DFT results

crystal & space group & system & method & remark & A$_{iso}$(¹³⁹La) [MHz] & ¹³⁹La dipolar hyperfine term A$_{dip}$ (A∥ = A$_{iso}$ + 2A_dip) [MHz] \\
\hline
A-La$_{2}$O$_{3}$ & - & strontium substituting for lanthanum neighboring hydrogen in an interstitial position (Sr$_\text{La}$–H$_\text{i}$), charge -1, spin 1/2, about Cs symmetry, nucleus: La with 7 O at 2.32 to 2.77 Å, 4.78 Å from the atom with the most spin, mean of 2 alike & hybrid DFT (HSE06) & this charge is never the stable one; the isotropic part lacks core polarization & 24.3 & 3.75 \\
alpha-Al$_{2}$O$_{3}$ & R$\bar{3}$c, no. 167 & gallium substituting for aluminum neighboring lanthanum substituting for aluminum (GaAl–LaAl), charge +1, spin 1/2, about C1 symmetry, nucleus: La with 10 O at 2.14 to 3.04 Å, part of the defect, 4.16 Å from the atom with the most spin & r2SCAN on HSE06 geometries & the isotropic part lacks core polarization & 33.9 & 52.6 \\